First-principles data

Compound, System, Theory, Result
"wurtzite AlN with C and O substituting for 2.08% and 2.08% of the anions, respectively", "stress-free conditions, Al48CN46O computational cell, 48 formula units reversing polarization by the lowest-barrier unconstrained path located", HSE06 on r²SCAN+rVV10 geometries, calculated electronic band gap (at the transition state) 4.98 eV
"pyridine adsorbed on bare WC(0001), ending in W", associative (non-dissociative) adsorption at 1.14 nm⁻², vdW-DF2, "shortest interfacial N-W bond, adsorbate N to substrate W 2.13 angstrom"